First-principles data

We ran DFT (r2SCAN) on interstitial H in NiPd5 in P4/mmm and found that its H binding energy (one added atom) is 0.09 eV, its ΔV_rel(H_i) is 4.9 Å3, its net spin moment change of the simulation cell after inserting one hydrogen atom is -0.99 μB and its drop in the cell's total magnetization with one H atom added is 0.99 μB. We ran hybrid DFT (HSE06) on Mg23OsMo8O48 in R3 and found that its cell volume per atom is 10.5 A^3/atom. When PtCd4 in Im-3m is calculated with DFT (r2SCAN), the G-modulus is 39 GPa and the modulus of elasticity is 100 GPa. We ran r2SCAN+rVV10 on Cs3TaO4 in P213 and found that its net magnetization is 0.00 Bohr magnetons per atom. When WSi2 in C2/m is calculated with DFT (PBEsol), the bulk elastic modulus is 233 GPa. As measured, WSi2 (I4/mmm) has a bulk modulus of 222 GPa. When Mo3Be2 in P4/mbm is calculated with DFT (r2SCAN), the net magnetization is 0.00 Bohr magnetons per atom. When Hg3ScHf5N5 in P3m1 is calculated with DFT (r2SCAN), the cell volume per atom is 14.8 A^3/atom. We ran rev-vdW-DF2 on PtGe2Te2I2Cl2 in P-3m1 and found that its cell volume per atom is 29.3 A^3/atom. We ran DFT (r2SCAN) on Ni24Ru3OsZn4 in P4/mmm and found that its calculated density is 9.94 g cm⁻³, its E_compound − E_competing phases is 46 meV atom⁻¹, its atomisation energy per atom is 4.54 eV/atom and its density of states at the Fermi level is 0.67 per eV per atom. We ran DFT (r2SCAN) on HoIrIn in P-62m and found that its bulk elastic modulus is 123 GPa. When a (210) slab of TaMnFeSi in F-43m (no spin) is calculated with DFT (r2SCAN), the E_surf is 3.41 J/m². When the (100) surface of Ni11OsP4 in P1 (no spin) is calculated with DFT (r2SCAN), the E_surf is 1.51 J/m².